Crystal & Symmetry & Case & Method & Remark & Result \\
\hline
bixbyite In2O3 & Ia-3 & Be on In's site, charge +1, spin 1, on the In site with 6 O at a mean 2.19 Å, about C1 symmetry, nucleus: In with 6 O at 2.14 to 2.32 Å, 2.24 Å from the atom with the most spin & hybrid DFT (HSE06) & a lower, rearranged state exists; the sign means little, as η is near 1 & quadrupolar coupling constant C_Q of ¹¹⁵In 179 MHz; η 0.91 \\
the gas-phase dissociation Nb(SiMe3)F4 → NbF4 + SiMe3 & - & - & B2GP-PLYP-D3(BJ)//ωB97X-D3(BJ) & not checked against measurements & 0 K bond dissociation energy 2.11 eV \\
amorphous In-Ga-Zn-O (In:Ga:Zn = 4:1:1) & - & O atom (bonded to 1 In and 2 Ga; 2.62 Å from the defect) at an O vacancy with one H 3.7 Å away (charge -1; as H on metal; the missing O was bonded to 4 In; the metals nearest to the vacant site are Ga at 1.7 Å, In at 1.7 Å, In at 1.8 Å, In at 3.2 Å and Zn at 3.6 Å) & DFT (r2SCAN) & such values missed their lab check; a learned potential made the glass; it may ionize in a larger cell; metals trap two of the electrons, and in HSE06 such forms are almost never as stable as charge +1 & ¹⁷O quadrupolar coupling constant C_Q 5.35 MHz; quadrupole asymmetry parameter η 0.51 \\
hydroxylated monoclinic ZrO2(-111), with 4.5 bridging OH per nm² & - & reaction O-H* + Zr(MeCp)2Me(OMe) → O-Zr(MeCp)2Me* + MeOH (first ligand exchange), 1.33 nm² cell & transition-state theory on rev-vdW-DF2//r2SCAN+rVV10 & r2SCAN+rVV10 missed its lab check on barriers; a higher saddle may lie on the way; the products lie above the transition state & base-10 log of the elementary-step rate constant, in s⁻¹, from the adsorbed initial state at 100 °C 6.2; base-10 log of the elementary-step rate constant, in s⁻¹, from the adsorbed initial state at 200 °C 7.7; base-10 log of the elementary-step rate constant, in s⁻¹, from the adsorbed initial state at 300 °C 8.7; base-10 log of the elementary-step rate constant, in s⁻¹, from the adsorbed initial state at 400 °C 9.4 \\
reaction RuCp2* → Ru(Cp)* + (Cp)* on Al-terminated RuAl(100) precovered with 16.1 H per nm² & - & 1.61 nm² cell & optB88-vdW//rev-vdW-DF2 & the same calculation in rev-vdW-DF2 missed its lab check on clean surfaces' barriers; the saddle is mainly another motion than the bond's breaking & reaction barrier measured from the adsorbed reactant 1.32 eV \\
oxygen vacancy in amorphous Ga–Zn–O (Ga:Zn = 5:1) & - & 174-atom sample no. 5 & HSE06 + transition-state theory with r2SCAN prefactors & a learned potential made the glass; not checked against measurements; corrected for the glass's own relaxation & lg(D / cm² s⁻¹) at 100 °C for q = +2 -20.2; lg(D / cm² s⁻¹) at 200 °C for q = +2 -16.3; lg(D / cm² s⁻¹) at 300 °C for q = +2 -13.9; lg(D / cm² s⁻¹) at 400 °C for q = +2 -12.1 \\
adsorbed SiH₃SiHSiH₃ on the silicon-terminated (101̄2) surface of TaSi₂ already bearing 3.9 N(CH₃)₂ per square nanometer & - & 1.53 nm² cell & r2SCAN+rVV10//rev-vdW-DF2 & the same calculation in rev-vdW-DF2 missed its lab check on clean surfaces; the layer rearranges into a higher form than its reference, and a lower one may exist; an adsorbed state may be short-lived; an adsorbate has partly split & coverage-induced change in adsorption energy from the clean surface (positive if weaker) 0.78 eV \\
aqueous-phase rupture of the Ge–O linkage in Ge(OH)₃-OSiH₃, a cluster mimicking the oxide on SiGe, by the HF₂⁻ anion & - & 1 further explicit water, etchant at 1 mol/L, associative path & r2SCAN-D4/SMD//B3LYP-D4 & this method missed its lab check; the change with temperature is unreliable; with so few waters the barrier may be far off & log10 k (Eyring, per bond, k in s⁻¹, 80 °C, 1 M etchant) 9.7 \\
amorphous InGaO_x (In/Ga = 3/1) & - & O atom (bonded to 2 In and 1 Ga; 2.53 Å from the defect) at interstitial H (charge -1; as H on metal; nearest metals Ga at 1.7 Å, In at 2.0 Å, Ga at 2.6 Å, In at 3.6 Å and Ga at 3.7 Å) & HSE06 on r2SCAN geometries & such values missed their lab check; a learned potential made the glass; usually not the lowest form at this charge & ¹⁷O quadrupolar coupling constant C_Q 6.07 MHz \\
α-alumina & R3̄c, no. 167 & Be on the Al site, net spin 1 μB at charge 0 and 0 μB at charge -1 & DD-r2SCAN + one-dimensional multiphonon theory with HSE06 coupling & from an extrapolated curve; near or past the s-wave limit, so it only shows fast capture; such values missed their lab check badly, and real capture can be far faster & direct MPE hole capture cross section at 300 K (initial charge -1) 2.9e-14 cm² \\
amorphous In-Ga-Zn-O (In:Ga:Zn = 1:2:1) & - & Ga atom (bonded to 4 O at 1.83 to 2.00 Å), defect-free, quenched sample 6 & r2SCAN with semicore states & such values missed their lab check; a learned potential made the glass & quadrupole interaction constant C_Q of the ⁷¹Ga nucleus 29.3 MHz \\
the reaction CH3OH* → CH3* + OH* on Ru(0001) precovered with 1.3 PhEt per nm² & - & 1.59 nm² cell, PhEt: ethylbenzene & harmonic transition-state theory on RPBE//rev-vdW-DF2 & only an estimate, as no saddle converged & base-10 logarithm of the forward reaction rate constant in s⁻¹ at 200 °C -1.6; base-10 logarithm of the forward reaction rate constant in s⁻¹ at 300 °C 0.7; base-10 logarithm of the forward reaction rate constant in s⁻¹ at 400 °C 2.4; common logarithm of the rate constant of the back reaction in s⁻¹ per site, at 300 °C and unit coverages -3.8; log10 of the probability of reaction per impinging gas molecule at 300 °C, provided the layer does not block it -16.0 \\
Si4O5N2 on Si(001) & - & Si atom (bonded to 1 F at 2.03 Å and 3 Si at 2.33 to 2.49 Å; bonded to the added F; 1.3 Å into the Si from the interface) at an O vacancy with added F (charge +1; 0.3 Å into the amorphous Si4O5N2 from the interface) in a stack & hybrid DFT (HSE06) & one small model of the interface & IAO partial charge on Si in the ground state 0.34 e \\
gaseous Nb(NtBu)H2 & - & name: (tert-butylimido)dihydridoniobium & G0W0@ωB97X-D3(BJ)//ωB97X-D3(BJ) & not checked against measurements & IE of occupied level 1, numbered from the top with degenerate levels merged 7.3 eV; IE of occupied level 2, numbered from the top with degenerate levels merged 9.6 eV; IE of occupied level 3, numbered from the top with degenerate levels merged 9.7 eV; IE of occupied level 4, numbered from the top with degenerate levels merged 10.2 eV; IE of occupied level 5, numbered from the top with degenerate levels merged 10.7 eV; IE of occupied level 6, numbered from the top with degenerate levels merged 12.3 eV \\
Si(110) with a single fluorine atom chemisorbed on each first-layer silicon atom & - & etch step (*Si)SiF3 + F2(g) → *SiF + SiF4(g) (F2 breaking the last Si-Si back bond; once the site has reacted with 2 F2), 1.25 nm² cell & HSE06-D3(BJ)//r2SCAN+rVV10 & not checked against measurements; may include the relief of strain in an etched pit & reaction energy from separated reactants to separated products -8.85 eV \\
(101) surface of α-cristobalite SiO₂ with a single-silanol density of 4.9 nm⁻² & - & C atom (in C3H9ClSbSiTe; bonded to 3 H and Si; one of 3 alike) of the adsorbed product of the step O-SbCl2* + Te(SiMe3)2 → O-SbCl(Te(SiMe3))* + SiMe3Cl (earlier: SbCl3 binds at O-H and loses Cl as HCl), coverage 0.61 per nm² & HSE06 ΔSCF on r2SCAN+rVV10 geometries & not checked against measurements; the product may have lower forms; less sure, as electrons probably drifted into a level that the hole pulls down & core-level C 1s binding-energy shift (relative to C bonded to 3 H and Si in gaseous Te(SiMe3)2) -0.32 eV \\
Mo3Al & Pm-3n & - & RPBE on rescaled r2SCAN geometries & not checked against measurements & area-normalised bulk conductance in the ballistic limit ([110] direction, 300 K) 0.489 ×10¹⁵ S/m² \\
stepped Ni(100) surface with a single Ag adatom at a close-packed step & - & - & r2SCAN+rVV10 & this method missed its lab check on barriers & upper-terrace surface diffusion activation energy, hop mechanism 0.410 eV; energy barrier for hops parallel to the step, at its lower edge 0.244 eV; activation energy for hopping down over the step edge, starting at the upper edge 0.819 eV; Ehrlich–Schwoebel barrier for hopping (step-descent saddle energy minus terrace saddle energy) 0.455 eV; exchange barrier for interlayer transport down the step, measured from the upper-edge site 1.138 eV; Ehrlich–Schwöbel barrier via atomic exchange (saddle-point energy at the step minus that on the terrace) 0.774 eV \\
amorphous In-Zn oxide (In:Zn = 1:3) & - & In atom (bonded to 6 O; 3.37 Å from the defect) at interstitial H (charge +1; as a hydroxyl; nearest metals Zn at 2.2 Å, Zn at 2.3 Å, Zn at 2.5 Å, Zn at 2.7 Å and Zn at 2.7 Å) & HSE06 on r2SCAN geometries & such values missed their lab check, which had only other elements; a learned potential made the glass & ¹¹⁵In NQCC (C_Q) -80 MHz \\
bare (1̄11) surface of monoclinic HfO₂ & - & band of the Hf-Cl stretch of Cl bonded to Hf (one mode per cell) at the reacting site after the step MoCl5 → MoCl4* + Cl*, 1.3 nm² cell & r2SCAN+rVV10 & not checked against measurements; the product may have lower forms; less sure, as it couples to atoms that were held & IR intensity per cell with the field normal to the surface 16 km/mol \\
amorphous GeSe2 & - & one CO molecule, at one cell's bottleneck, centred 2.44 Å from the nearest atom of the undisturbed glass, closest contact C to Se 2.56 Å & PBE0-D3(BJ) on r2SCAN+rVV10 geometries & not checked against measurements; a learned potential made the glass; a lower path may be missing & overall permeation barrier along the optimal minimum-energy path (MEP) through the glass, referenced to the isolated gas species 0.79 eV \\
Pt at the Σ13 (431)[1̄11] symmetric tilt grain boundary in bcc Mo & - & substituting for Mo 3.5 Å from the boundary plane, one solute atom per 1.01 nm² & DFT (r2SCAN) & this method missed its lab check & solute segregation energy, referenced to a substitutional site in bulk Mo (negative values favour segregation) -0.26 eV \\
(0001) surface of β-Si₃N₄ bearing 6.0 NH₂ and 6.0 NH per square nanometer & - & loss peak (mostly the bend of NH bonded to two Si) in the infrared difference spectrum (after less before, reacting groups only, field normal to the surface, 20 cm-1 line width) of the step Mo(CO)6 → Mo(CO)5* + CO, 1.5 nm² cell & r2SCAN+rVV10 & not checked against measurements; the product may have lower forms & loss of infrared intensity per cell, expressed as that of a single line of equal height 25 km/mol \\
4H-silicon carbide & P6₃mc, no. 186 & C on the Si site neighboring F on the C site, on the hexagonal site of Si and the quasi-cubic site of C, net spin 0 μB at charge +3 and 1 μB at charge +2, in a metastable form at charge +3 & hybrid DFT (HSE06) & such values missed their lab check & relaxation energy in charge state +3, from the equilibrium geometry of charge state +2 0.36 eV; S_HR in charge state +3, from the geometry of charge state +2 4.2; accepting-mode phonon energy ħΩ for charge state +3, along the +3/+2 configuration coordinate 78 meV; relaxation energy in charge state +2, from the equilibrium geometry of charge state +3 0.34 eV; S_HR in charge state +2, from the geometry of charge state +3 4.0; accepting-mode phonon energy ħΩ for charge state +2, along the +3/+2 configuration coordinate 75 meV \\
gaseous TaCl3(OiPr)2 & - & name: trichlorodiisopropoxotantalum & binary-encounter-Bethe (BEB) theory on G0W0 levels//ωB97X-D3(BJ) & not checked against measurements & total electron-impact ionization cross section at 100 eV 34.3 Å²; total electron-impact ionization cross section at 200 eV 27.2 Å²; total electron-impact ionization cross section at 500 eV 15.9 Å²; total electron-impact ionization cross section at 1000 eV 9.65 Å² \\
wet-chemical oxidation of SiGe by aqueous H₂O₂ as modeled at the Ge-Ge bond of the Ge(GeH₃)(SiH₃)(OH)-GeH₃ cluster & - & 3 further explicit waters, etchant at 1 mol/L, one-step oxidation & B3LYP-D4/C-PCM & this method missed its lab check; a lower path may exist; ωB97M-V's barriers for Ge and SiGe are far above those from measured etch rates & Gibbs free energy rise ΔG (25 °C, between the two barrier-defining points of ωB97M-V) 137.5 kJ mol⁻¹ \\
amorphous In-Ga-Zn oxide (In:Ga:Zn = 2:3:1) & - & H atom (of a hydroxyl; nearest O at 0.983 and 1.67 Å; its O has Ga at 1.90 Å (which has 5 O), In at 2.09 Å (6 O)) at interstitial H (charge +1; as a hydroxyl; nearest metals Ga at 2.5 Å, Ga at 2.6 Å, Ga at 2.6 Å, Zn at 2.7 Å and In at 2.8 Å) & DFT (r2SCAN) & such values missed their lab check, which had only other elements; a learned potential made the glass & quadrupolar coupling C_Q(²H) 0.224 MHz; quadrupole asymmetry parameter η 0.08 \\
anatase (titanium dioxide) & - & N on the O site neighboring Y on the Ti site, charge -1, spin 1/2, about C2v symmetry, nucleus: O with 3 Ti at 1.84 to 2.01 Å, 3.91 Å from the atom with the most spin, mean of 2 alike & hybrid DFT (HSE06) & this charge is never the stable one & ¹⁷O A-tensor eigenvalue of smallest magnitude 2.03 MHz; ¹⁷O HFC principal value A_ii (second largest in magnitude) 2.12 MHz; oxygen-17 hyperfine interaction tensor eigenvalue farthest from zero 2.57 MHz; core spin-polarisation contribution to A_iso(¹⁷O) -0.07 MHz \\
amorphous In-Ga-Zn-O (In:Ga:Zn = 10:1:1) & - & O atom (bonded to 4 In; 3.09 Å from the defect) (the lower in shift of 2 such) at an O vacancy holding two H (charge +2; as one H on metal and a hydroxyl; the missing O was bonded to 2 In and 1 Ga; nearest metals Ga at 1.8 Å, In at 2.0 Å, In at 2.3 Å, In at 3.2 Å and In at 3.5 Å) & DFT (r2SCAN) & not checked against measurements; a learned potential made the glass; without the cell's charged background, about 0.2 eV higher per unit of positive charge; with the core hole its sign may differ & initial-state contribution to the O 1s binding energy shift from the average over O atoms in the defect-free film 0.53 eV; initial-state contribution to the O 1s binding energy shift, referenced to the same atom with no defect present 0.01 eV \\
complex of added sulfur and a trivalent carbon center (back-bonded to three Si) near the interface in SiO₂-covered polar-face 4H-SiC & - & 0.9 Å into the 4H-SiC from interface 2, the C face, (000-1), of 4H-SiC against SiO2 & hybrid DFT (HSE06) & one site in one model; the site was built around H, so may be tight; a lower structure may be missing; not checked against measurements & energy gain on capture of a free S atom (positive if bound) without change of the charge state -1 2.14 eV; E_b vs. free S atom (E_F = E_c of 4H-SiC, > 0 if bound) 2.14 eV \\
cubic LiF (lithium fluoride) & Fm3̄m, no. 225 & in shear on (001) along [110], other stresses relaxed & HSE06 on r2SCAN geometries & the same calculation in r2SCAN missed its lab check & τ_ideal (est. at r2SCAN γ_peak) 9.65 GPa \\
unmodified MgO (100) surface & - & ordered monolayer of the alcohol C10H5F17O (R-OH → RO* + H*, R = 1H,1H,2H,2H-perfluorodecyl, H* on a surface anion), 2.84 molecules per nm², 1 per cell & BEEF-vdW on rev-vdW-DF2 geometries & not checked against measurements; protons moved, so the layer isn't quite the equation's product & reaction energy per molecule relative to the uncoated surface and gas-phase molecules (negative = favorable) -1.31 eV \\